{"compound": "BiMn5Ni2O12", "space_group": "Cm", "method": "DFT-r2SCAN", "largest on-site spin moment [Bohr magnetons]": 3.830}
{"compound": "K3LiCr2O8", "space_group": "P-3m1", "method": "DFT-HSE06", "computed Eg (direct) [eV]": 4.253}
{"compound": "BaCaMn2O6", "space_group": "P-6m2", "system": "on the lattice of BaSrMn2O6", "method": "DFT-r2SCAN", "net magnetic moment μ [μ_B/atom]": 0.60}
{"compound": "Sb2S3", "system": "sheet, +2.4% biaxial strain in its plane", "method": "DFT-r2SCAN", "electron affinity (EA) [eV]": 4.44}
{"compound": "Ag", "space_group": "R-3m", "system": "+1.5% uniaxial strain along [1-100]", "method": "DFT-PBEsol", "remark": "doubtful", "E(ε) − E(0) [meV per atom]": 1.391}
{"compound": "TaCo2Ag", "space_group": "Fm-3m", "method": "RPBE", "remark": "doubtful", "D(E) averaged from about 0.2 eV below to about 0.2 eV above EF [states/eV per atom]": 0.418}
{"compound": "TaVO5", "space_group": "Pm", "system": "at 10 GPa", "method": "DFT-r2SCAN", "computed Eg (direct) [eV]": 1.558}
{"compound": "ScNbGa2", "space_group": "Pmm2", "method": "PET-OMAD-S (machine-learned potential)", "remark": "without LO-TO splitting", "highest phonon wavenumber at q = 0 (without LO–TO splitting) [cm^-1]": 270}
{"compound": "cubic double perovskite Sr2GaSbO6", "method": "DFT-PBE", "remark": "doubtful", "directional harmonic mean hole mass ⟨1/mh*⟩⁻¹ [m₀]": 0.983}
{"compound": "HfCoGa", "space_group": "P-62m", "system": "-4.5% biaxial strain in the (10-10) plane, other dimensions held", "method": "SevenNet-l3i5 (machine-learned potential)", "E(ε) − E(0) [meV per atom]": 67.20, "avg. in-plane stress (+ = tension) [GPa]": -17.17}
{"compound": "Sc2AlGa3N6", "space_group": "Cm", "system": "at 1.5 GPa", "method": "DFT-PBE", "a [Å]": 9.424, "lattice parameter b [Å]": 4.341, "unit cell dimension c [Å]": 6.293, "mass density [g/cm^3]": 5.381, "mean nearest-neighbour distance [Å]": 2.008, "shortest N–neighbor distance in the first coordination shell [Å]": 1.966}
{"compound": "InAlO3", "space_group": "R3c", "system": "+1% biaxial strain in the (11-20) plane", "method": "BLYP+D3", "computed E_gap [eV]": 2.50}
{"compound": "Al2PAs", "space_group": "R3m", "system": "+1.2% biaxial strain in the (0001) plane", "method": "DFT-r2SCAN", "E(ε) − E(0) [meV per atom]": 3.530, "avg. in-plane stress (+ = tension) [GPa]": 2.160}
{"compound": "Cd6S3SeTe2", "space_group": "P3m1", "method": "PET-MAD-S 1.6 (machine-learned potential)", "elastic stiffness constant C44 [GPa]": 12.60}
{"compound": "TiCu", "space_group": "P63/mmc", "method": "DFT (LDA)", "D(E) averaged from about 0.2 eV below to about 0.2 eV above EF [states/eV per atom]": 1.903, "average vF [10⁵ m/s]": 1.389, "spin polarization P close to the Fermi level [%]": -19.16, "largest on-site spin moment [Bohr magnetons]": 0.330}
{"compound": "CaCd4La", "space_group": "F-43m", "method": "DFT-PBEsol", "D(E) averaged from about 0.2 eV below to about 0.2 eV above EF [states/eV per atom]": 0.497}